Calculated properties

Within rev-vdW-DF2//r2SCAN+rVV10, the reaction Si2H6(g) → SiH3* + SiH3* (dissociative adsorption; the two halves go to the two atoms of one dimer) at whichever two nearby dimer atoms give the lowest path (bare Si and bare Si) on clean Si(001)-2x1 with its in-plane lattice constant changed by +1.5% (cell cross-section 2.44 nm² parallel to the surface) (remark: not checked against measurements) is found to have an adsorption energy before reaction, E(adsorbed) − E(separated) of -0.53 eV and a reaction energy from separated reactants to product of -2.41 eV.
Within LAK on r2SCAN geometries, an O atom (of a hydroxyl; neighbours Zn at 2.03 Å (which has 4 O), Zn at 2.09 Å (4 O), In at 2.15 Å (5 O); H at 0.980 Å; 0.98 Å from the defect) at interstitial H (charge +1; as a hydroxyl; nearest metals Zn at 2.4 Å, In at 2.5 Å, Zn at 2.8 Å, Zn at 2.9 Å and Ga at 3.2 Å) in amorphous InGaZnO4 of low density (4.75 g/cm³) (remark: such values missed their lab check; a learned potential made the glass; includes a lasting rearrangement of the glass) is found to have an electric quadrupole coupling constant C_Q of the O-17 nucleus of -5.47 MHz and an EFG asymmetry parameter η of 0.66.
a 4-layer stack of InSe in AbbA BccB CbbC AccA stacking (site letters run upward through the stack, cations lowercase and anions uppercase) was studied in rev-vdW-DF2 (remark: not checked against measurements), where its in-plane lattice parameter a constrained to the monolayer value equals 4.035 Å, its areal binding energy per interlayer interface equals 15.75 meV/Å^2, its ΔV (top vacuum − bottom vacuum) equals 0.0 mV and its vertical electric polarisation P_2D (upwards taken as positive) equals 0.000 pC/m.
An O atom (bonded to 3 In and 1 Ga; 2.85 Å from the defect) at an O vacancy (charge +2; the missing O was bonded to 1 In, 2 Ga and 1 Zn; nearest metals Ga at 2.4 Å, Zn at 2.5 Å, In at 2.5 Å, Ga at 2.8 Å and Ga at 3.6 Å) in amorphous In-Ga-Zn oxide (In:Ga:Zn = 1:2:1) was studied in LAK on r2SCAN geometries (remark: such values missed their lab check; a learned potential made the glass), where its electric quadrupole coupling constant C_Q of the O-17 nucleus equals -2.75 MHz.
Mn on B's site in BN in F-43m (in its lowest form at each charge) was studied in HSE06 hybrid DFT (remark: not checked against measurements), where its relaxation volume for q = -1, E$_{F}$ at the VBM equals 11.7 Å^3, its relaxation volume ΔV$_{rel}$ of the -1 charge state, Fermi energy at the conduction band edge equals 11.2 Å^3, its dE_f/dε_∥ ((001) biaxial strain, tension positive, charge state -1, E$_{F}$ = E$_{VBM}$) equals -460 meV/% and its linear coefficient of E$_{f}$(ε) for uniaxial stress in the [110] direction, ε > 0 in tension, charge state -1, ε$_{F}$ at the VBM equals -232 meV/%.
The reaction N-H* + Ru(EtCp)(NC4H4) → N-Ru(EtCp)* + pyrrole (Ru(EtCp)(NC4H4) = (ethylcyclopentadienyl)(pyrrolyl)ruthenium) on amorphous Si3N4 with 4.3 NH2 and 4.3 NH per nm² (1.16 nm² cell) was studied in optB88-vdW//r2SCAN+rVV10 (remark: not checked against measurements; its edge-sharing tetrahedra may be unusually reactive; one patch of a glass that a learned potential made; the slab has a lower form), where its ΔE, separated reactants → adsorbed products equals -0.06 eV, its reaction energy from the separated reactants to the separated products equals 1.20 eV and its gaseous product desorption energy equals 1.26 eV.
a t-HfO$_{2}$ (101) slab in vacuum (P42/nmc, 5 cation layers) (Miller indices referred to a 3.6 × 3.6 × 5.2 Å cell, clean surface) was studied in r2SCAN+rVV10 (remark: not checked against measurements; it may have no barrier to the lower form; only metastable), where its distance between cation planes 1 and 2, counting inward from the surface (average of top and bottom faces) equals 2.877 Å and its distance between cation planes 2 and 3, counting inward from the surface (average of top and bottom faces) equals 2.926 Å.
Dicarbonyl(cyclopentadienyl)(ethyl)ruthenium adsorbed on hydroxylated m-ZrO$_{2}$($\bar{1}$11) with 4.5 × 10¹⁴ bridging OH/cm² (1.33 nm² supercell, gas pressure 10 Pa) was studied in transition-state theory on ωB97M-V//r2SCAN+rVV10 (remark: not checked against measurements), where its log10 of the equilibrium fractional coverage by the intact molecule at 250 °C, ignoring reactions equals -6.4.